{"compound": "Sr2Nb2Se7", "space_group": "Cmc2_1", "method": "DFT (r2SCAN)", "remark": "without LO-TO splitting", "ω_max(Γ) [cm⁻¹]": 328}
{"compound": "InPO4", "space_group": "I-4", "method": "hybrid DFT (HSE06)", "remark": "without LO-TO splitting", "ω_max(Γ) [cm⁻¹]": 1059}
{"compound": "Pd3MgO6", "space_group": "Cmmm", "method": "DFT (PBEsol)", "remark": "without LO-TO splitting", "ω_max(Γ) [cm⁻¹]": 723}
{"compound": "SrCaLa2Au", "space_group": "P4/mmm", "method": "DFT (PBEsol)", "remark": "without LO-TO splitting", "ω_max(Γ) [cm⁻¹]": 212}